First-principles data

crystal & symmetry & system & functional & remark & result \\
\hline
Al$_{3}$Ni$_{2}$Ru$_{4}$Ti$_{3}$ & P$\bar{3}$m1 & ordered, space group P$\bar{3}$m1, 33% unlike pairs & LAK & - & density of states within about 0.4 eV of the Fermi energy 0.262 states/eV per atom; electron spin polarization in an energy window around E$_{F}$ 39.25 %; maximum site-projected spin moment 0.561 μB \\
HgCd$_{3}$S$_{2}$Te$_{2}$ & R3m & - & HISS+SOC & - & CBM effective mass 0.11 mₑ \\
ScGe$_{2}$SbTe$_{5}$ & P3m1 & (0001)-plane biaxial strain: +1% & GW (G0W0 from r2SCAN) & - & calculated band gap 0.61 eV \\
AuUAs$_{2}$ & P4/nmm & - & PBEsol+SOC & doubtful & density of states within about 0.2 eV of the Fermi energy 1.541 states/eV per atom; maximum site-projected spin moment 1.368 μB; largest absolute orbital contribution to an atom's magnetic moment 1.812 μB \\